Computed values

Fe2LaO9RuSr2 (space group P-3m1, no. 164) | vdW-DF-C09 (remark: doubtful: it includes the strain energy of another functional's geometry) | energy of mixing from Sr2LaFe3O9 and Sr2LaRu3O9 in the P-3m1 structure: -2.702 meV/atom